When La replacing Si near the interface of an amorphous La2O3 layer on amorphous SiO2 (at a depth of 2.7 Å in amorphous SiO2 from interface 1, 4-fold coordinated by O) is calculated with hybrid DFT (HSE06) (remark: one site in one model; shallow levels aren't counted; includes a wider rearrangement of the stack), the most stable charge state over the full EF range of the a-La2O3 bandgap is -1 e.